Simulation summary

| formula | case | theory | result |
|---|---|---|---|
| reactant complex of the gas-phase oxidative addition Ir(EtCp) + HCl → IrH(EtCp)Cl | triplet electronic state | ωB97X-D3(BJ) | Cl-H distance (bond that the reaction breaks) 1.29 Å; Cl-H Mayer bond order (bond that the reaction breaks) 0.94; Ir-Cl distance (bond that the reaction forms) 2.36 Å; Ir-Cl Mayer bond order (bond that the reaction forms) 0.50; Ir-H distance (bond that the reaction forms) 3.00 Å; Ir-H Mayer bond order (bond that the reaction forms) 0.00 |
| reactant complex of the gas-phase oxidative addition Ru(PhEt) + HCl → RuH(PhEt)Cl | triplet; PhEt: ethylbenzene | ωB97X-D3(BJ) | Cl-H distance (bond that the reaction breaks) 1.29 Å; Cl-H Mayer bond order (bond that the reaction breaks) 0.94; Ru-Cl distance (bond that the reaction forms) 2.47 Å; Ru-Cl Mayer bond order (bond that the reaction forms) 0.36; Ru-H distance (bond that the reaction forms) 3.12 Å; Ru-H Mayer bond order (bond that the reaction forms) 0.00 |
| vapor-phase oxidative addition (OA) step Ru(CO)3 + HCl → RuHCl(CO)3 | - | ωB97X-D3(BJ) | Cl-H distance (broken bond, in the product) 3.14 Å; Cl-H Mayer bond order (broken bond, in the product) 0.00; Ru-Cl distance (new bond in the product) 2.33 Å; Ru-Cl Mayer bond order (new bond in the product) 0.82; Ru-H distance (new bond in the product) 1.54 Å; Ru-H Mayer bond order (new bond in the product) 0.92 |